First-principles data

When Ru2GeSi (P2_1) (-0.75% axial strain in the [010] direction) is calculated with DFT-r2SCAN, the energy difference ΔE with respect to the unstrained lattice is 0.438 meV/atom and the uniaxial stress (tension positive) is -1.386 GPa.
We ran PET-OMAD-S (machine-learned potential) on TiNb3Al2C2 (P-3m1) (-2% biaxial strain parallel to (0001)) and found that its energy difference ΔE with respect to the unstrained lattice is 11.45 meV/atom and its ⟨σ∥⟩ (tension positive) is -6.764 GPa.
When MgZnCl4 (P-4m2) (+2% uniaxial strain along [110]) is calculated with PET-MAD-S 1.6+D3(BJ) (machine-learned potential), the energy difference ΔE with respect to the unstrained lattice is 0.373 meV/atom and the uniaxial stress (tension positive) is 0.266 GPa.
When Sr3TiMoO7 (I4mm) (-0.8% axial strain in the [100] direction) is calculated with PET-OMat-S (machine-learned potential), the energy difference ΔE with respect to the unstrained lattice is 0.455 meV/atom and the uniaxial stress (tension positive) is -1.380 GPa.
When Ga5AlP6 (P3m1) (+1% uniaxial strain along [1-100], other dimensions held) is calculated with MACE-MPA-0 (machine-learned potential), the energy difference ΔE with respect to the unstrained lattice is 0.894 meV/atom and the uniaxial stress (tension positive) is 1.365 GPa.
When Sc3InAlN5 (I4mm) (+3% biaxial strain parallel to (110)) is calculated with PET-MAD-S 1.6+D3(BJ) (machine-learned potential), the energy difference ΔE with respect to the unstrained lattice is 22.61 meV/atom and the ⟨σ∥⟩ (tension positive) is 10.20 GPa.
We ran PBE+D3(BJ) on LiC (Immm) (+1.5% axial strain in the [001] direction) and found that its energy difference ΔE with respect to the unstrained lattice is 0.634 meV/atom and its uniaxial stress (tension positive) is 1.270 GPa.
We ran PET-OMat-S+D3(BJ) (machine-learned potential) on BiSbSeTe2 (R3m) (+2.4% biaxial strain parallel to (0001)) and found that its energy difference ΔE with respect to the unstrained lattice is 7.950 meV/atom and its ⟨σ∥⟩ (tension positive) is 1.607 GPa.
We ran PET-OMat-S (machine-learned potential) on ZrTiO4 (C2/m) (+1.5% biaxial strain parallel to (010)) and found that its energy difference ΔE with respect to the unstrained lattice is 5.404 meV/atom and its ⟨σ∥⟩ (tension positive) is 4.117 GPa.
We ran DFT-PBE on ScTaO4 (Cmmm) (-3.6% biaxial strain parallel to (001)) and found that its energy difference ΔE with respect to the unstrained lattice is 35.62 meV/atom and its ⟨σ∥⟩ (tension positive) is -13.19 GPa.
We ran CHGNet 0.3.0 (machine-learned potential) on Pb2TiSnO6 (Fm-3m) (+1% axial strain in the [001] direction) and found that its energy difference ΔE with respect to the unstrained lattice is 0.627 meV/atom and its uniaxial stress (tension positive) is 1.441 GPa.
We ran SevenNet-l3i5 (machine-learned potential) on SrAg2 (Imma) (+1% biaxial strain in the (001) plane) and found that its energy difference ΔE with respect to the unstrained lattice is 0.785 meV/atom and its ⟨σ∥⟩ (tension positive) is 0.463 GPa.